Computed values

crystal, symmetry, system, method, remark, result
cubic tantalum carbide, "Fm3̄m, no. 225", "dissolved Be, chemical potentials bounded by the elemental phases or spontaneous vacancy formation, competing compounds not considered", RPBE on r2SCAN geometries, the same calculation in r2SCAN missed its lab check; this route is in doubt, "equilibrium activation energy of diffusion by Ta vacancies, from its most stable site (Ta-rich) 6.94 eV; equilibrium activation energy of diffusion by Ta vacancies, from its most stable site (C-rich) 6.12 eV"
hexagonal tantalum nitride, "P6̄2m, no. 189", "dissolved Zn, chemical potentials bounded by the elemental phases or spontaneous vacancy formation, competing compounds not considered", optB86b-vdW on r2SCAN geometries, the same calculation in r2SCAN missed its lab check; may not be converged with the cell's size; this route is in doubt, "equilibrium activation energy of diffusion by Ta vacancies, from its most stable site (Ta-rich) 6.92 eV; equilibrium activation energy of diffusion by Ta vacancies, from its most stable site (N-rich) 4.24 eV"